Simulation summary

Task: estimate the LAK on r²SCAN geometries result for an O atom (bonded to 2 In and 1 Ga; to 2 In and 2 Ga without the defect; 2.67 Å from the defect) at interstitial H (charge +1; as a hydroxyl; nearest metals Ga at 2.4 Å, In at 2.6 Å, In at 2.7 Å, In at 2.9 Å and Ga at 3.1 Å) in amorphous indium-gallium oxide (1:2 In:Ga) (remark: such values missed their lab check; a learned potential made the glass).
Answer: quadrupole coupling C_Q of ¹⁷O 4.70 MHz

Q: What does LDA on r²SCAN+rVV10 geometries give for a zero-bias MIM junction of FE Hf0.5Zr0.5O2(001) (Pca2_1) with W(110) on both sides (8 cation layers, chemically ordered alloy, -1% biaxial epitaxial strain, body-centered cubic W strained into lattice match with the film, sharp-interface monodomain model, P relative to Fm-3m fluorite) (remark: the same calculation in r2SCAN+rVV10 missed its lab check; includes any change in the interface's bonding)?
A: The change in the electron barrier on polarization switching (pointing away from the electrode minus toward it) is -0.36 eV.

Task: estimate the r²SCAN+rVV10 result for the band of the Si-O stretch of O bonded to Hf and Si (mixed with the Hf-O stretch of O bonded to Hf and Si; one mode per cell) at the reacting site before the step O-HfCl3* + H2 → O-HfHCl2* + HCl (earlier: HfCl4 binds at O-H and loses Cl as HCl) on alpha-cristobalite SiO2 (101) surface carrying 4.9 × 10¹⁴ single silanols/cm² (1.6 nm² per periodic cell).
Answer: mean length of the stretching bonds 1.620 Å, Cartesian force constant between the bond's two atoms (along the bond) 23.5 eV/Å² and share of the named motion in the band 55 %

Q: What does HSE06 on r²SCAN geometries give for a Zn atom (neighbours O at 1.96, 1.96, 2.02 and 2.04 Å; nearest metal Zn at 3.10 Å; 2.66 Å from the defect) at interstitial H (charge +1; as a hydroxyl; nearest metals Zn at 2.4 Å, Zn at 2.4 Å, Zn at 2.5 Å, Zn at 2.6 Å and Zn at 2.7 Å) in amorphous indium-zinc oxide (1:5 In:Zn) (remark: such values missed their lab check; a learned potential made the glass; includes a lasting rearrangement of the glass)?
A: The quadrupole coupling C_Q of ⁶⁷Zn is -15.0 MHz and the field-gradient asymmetry η is 0.76.

Q: What does ωB97M-V/SMD//B3LYP-D4 give for the first intermediate in the aqueous cleavage of the Hf-N bond of HfF3-NH2 (a cluster model of the oxidised surface of a nitride of Hf) by H2O2 (keeping its O-O bond) (3 further explicit waters, etchant at 1 mol/L, a path on which the metal first binds the new group; at this point: with the bond whole and a new group other than water on the metal)?
A: The Hf-N Wiberg bond order (bond to the leaving group) is 0.34, the intrinsic atomic orbital charge on the central Hf is 1.86 e and the intrinsic atomic orbital charge on the leaving N is -0.81 e.

Task: estimate the HSE06 ΔSCF on r²SCAN+rVV10 geometries result for a Br atom (bonded to Al of the surface) of reacted HBr (split into Br (on Al) and H (on O)) on bare a-Al2O3 surface (adsorbate coverage of 0.90 per nm²) (remark: its lab check passed, but had no case like this; one small patch, and a learned potential made the glass; other products may be lower).
Answer: core-level Br 3d5/2 binding energy (from the vacuum level of the adsorbate-free surface, calibrated to one measured line) 74.62 eV

Q: What does HSE06 give for a Ca–S defect pair (Ca_Hf–S_O) in monoclinic HfO2 (charge +1, spin 1/2, on the O site with 3 Hf at a mean 2.08 Å, about C1 symmetry, nucleus: Hf with 6 O at 2.02 to 2.20 Å and 1 S at 2.50 Å, 2.5 Å from the atom with the most spin) (remark: this charge is never the stable one; the isotropic part lacks core polarization)?
A: The principal ¹⁷⁷Hf hyperfine value (smallest in size) is -8.93 MHz, the principal ¹⁷⁷Hf hyperfine value (middle in size) is -10.5 MHz and the principal ¹⁷⁷Hf hyperfine value (largest in size) is -11.7 MHz.

Q: What does RPBE//rev-vdW-DF2 give for the reaction Ta(cyclo[CCHCHCHCH])(Cp)* → Ta(Cp)* + cyclo[CCHCHCHCH]* on N-terminated ε-TaN(10-11) (remark: this method puts whole depositions too far uphill; an adsorbate's ring lies on the surface, and has nearly left its metal)?
A: The reaction energy (each species adsorbed separately) is -0.10 eV.

Task: estimate the r²SCAN result for an Au interstitial defect in zinc-blende ZnSe (F-43m) (remark: this charge state isn't settled).
Answer: distance from the Au atom to its nearest neighbour, Se (charge 0) 2.41 Å

Task: estimate the PBE0-D3(BJ)//ωB97X-D3(BJ) result for the gas-phase dissociative ionization e⁻ + CrCp(CO)(NO) → CrCp(NO) + CO⁺ + 2 e⁻ (remark: not checked against measurements; a ground state's spin is unsure).
Answer: thermochemical threshold energy at 0 K 15.37 eV

Task: estimate the r²SCAN+rVV10 result for one He atom on free-standing graphene with a divacancy whose 4 rim atoms each carry one H (remark: r2SCAN+rVV10 missed its lab check on the few such cases measured).
Answer: energy relative to the free gas (at the transition state for passing through) 1.95 eV, adsorption energy (in its physisorption well, negative if bound) -0.019 eV and barrier to pass through the sheet from its physisorption well 1.97 eV

Q: What does ωB97M-V/C-PCM//B3LYP-D4 with no outer waters give for [Cu(C2H3O2)2(H2O)3](aq) + C2H3O2⁻(aq) ⇌ [Cu(C2H3O2)3(H2O)2]⁻(aq) + H2O (ligand, in any protonation state: acetate) (remark: the same calculation in ωB97M-V/SMD missed its lab check)?
A: The log10 of the binding constant at 25 °C is 6.6.

Task: estimate the PBEsol on r²SCAN geometries result for Re on Ru's site in amorphous Ru72B28 (mean over sites) (remark: not checked against measurements; a learned potential made the glass).
Answer: substitution energy (against bulk Re and bulk Ru) -0.11 eV

Q: What does HSE06 give for Pd substituting for Ge in rutile GeO2 (P42/mnm) (ground-state configuration in each charge state) (remark: the supercell may bias an open shell's anisotropy; not checked against measurements)?
A: The change in formation energy at a hydrostatic volume change of -1.5% (charge -1, Fermi level at the valence band top) is 214 meV, the change in formation energy at a hydrostatic volume change of +1.5% (charge -1, Fermi level at the valence band top) is -205 meV, the change in formation energy at -2% biaxial strain in the (001) plane (charge -1, Fermi level at the valence band top) is 439 meV, the change in formation energy at +2% biaxial strain in the (001) plane (charge -1, Fermi level at the valence band top) is -342 meV, the change in formation energy at -1% strain under uniaxial stress along [100] (charge -1, Fermi level at the valence band top) is 58 meV and the change in formation energy at +1% strain under uniaxial stress along [100] (charge -1, Fermi level at the valence band top) is -51 meV.

Task: estimate the r²SCAN result for rock-salt Zn0.67Mg0.33O doped with 4.17 at.% Ca (cation basis) (zero external stress, random alloy modelled by one Zn30Mg16Ca2O48 SQS) (remark: the same calculation in r2SCAN+rVV10 missed its lab check).
Answer: energy relative to the wurtzite phase 48.9 meV per formula unit

Task: estimate the HSE06 on r²SCAN geometries result for a Ga atom (with a share of the trapped electrons; neighbours O at 1.85, 1.91 and 1.92 Å; nearest metal Ga at 2.42 Å; 1.53 Å from the defect) at an O vacancy (charge 0; the missing O was bonded to 3 Ga; nearest metals Ga at 1.5 Å, Ga at 1.6 Å, Ga at 2.3 Å, In at 3.5 Å and Ga at 3.7 Å) in amorphous In-Ga oxide (In:Ga = 1:5) (remark: such values missed their lab check; a learned potential made the glass).
Answer: quadrupole coupling C_Q of ⁷¹Ga 25.5 MHz and field-gradient asymmetry η 0.65

Q: What does r²SCAN+rVV10 on rev-vdW-DF2 geometries give for an ordered monolayer of the alcohol C10H5F17O (R-OH → RO* + ½ H2, R = 1H,1H,2H,2H-perfluorodecyl) on bare Al(111) surface (3.63 × 10¹⁴ molecules/cm², 1 per cell) (remark: not checked against measurements)?
A: The work function of the uncoated surface is 4.17 eV.

Task: estimate the binary-encounter-Bethe (BEB) theory on Hartree-Fock orbitals with an ωB97M-V threshold result for gaseous P(tBu) (name: (tert-butyl)phosphorus) (remark: this method missed its lab check).
Answer: peak total electron-impact ionization cross section 14.4 Å²

Q: What does PBEsol give for a two-dimensional SiS monolayer with the SnS-type lattice (after relaxation of an initially polar structure) (remark: not checked against measurements; another form is lower than the polar one)?
A: The valence band maximum relative to the vacuum above is -5.310 eV and the conduction band minimum relative to the vacuum above is -4.138 eV.

Q: What does PBEsol on r²SCAN geometries give for Ge substituted at the Ir position in non-crystalline Ir45Ta55 (site-averaged) (remark: not checked against measurements; a learned potential made the glass; only 2 sites gave a value; sites were chosen for an easy hop of the host's atom)?
A: The binding energy to a neighbouring Ir vacancy (positive if they attract) is 0.09 eV and the barrier to hop into a neighbouring Ir vacancy is 0.64 eV.

Q: What does harmonic transition-state theory on rev-vdW-DF2 give for SiH4* → SiH3* + H* on the Si-terminated NiSi2(111) surface with 1.7 PF3/nm² preadsorbed (slab cell with a surface area of 1.15 nm²) (remark: this method missed its lab check on clean surfaces' barriers; an adsorbed state may be short-lived)?
A: The log10 of the backward rate constant in s⁻¹ (300 °C, per site at unit coverages) is -0.1.

Task: estimate the rev-vdW-DF2 result for a single Sc impurity on a subsurface Ni site 2.0 Å deep in ferromagnetic Ni(111) (remark: this method missed its lab check on pure metals).
Answer: substitution energy (Sc taken from solid Sc, Ni returned to ferromagnetic solid Ni) -1.31 eV and segregation energy (from the like site 4.0 Å deep, negative if this site is favored) -0.28 eV

Q: What does r²SCAN give for a substitutional fluorine impurity (F_O) in an amorphous oxide of In and Ga in the atomic ratio 3:1 (4-fold O site, pre-defect distances 1.84/1.98 Å to Ga and 2.24/2.43 Å to In) (remark: a learned potential made the glass; not checked against measurements; one site in one model)?
A: The Fermi level, counted upwards from the conduction band minimum, at which the ion takes two electrons and parts into a neutral O vacancy and a distant ion (charge +1) is 0.96 eV.

Task: estimate the r²SCAN+rVV10 on rescaled r²SCAN geometries result for B at a vacancy trap on the Mo sublattice of Mo2C (Pbcn) (B adjacent to 1 C and 4 Mo, including the cost of creating the vacancy, B2H6 as B source with H2 as by-product, elemental reservoir for the removed Mo) (remark: not checked against measurements).
Answer: solution energy (without zero-point energy) 2.49 eV and solution energy (with zero-point energy from r2SCAN) 2.15 eV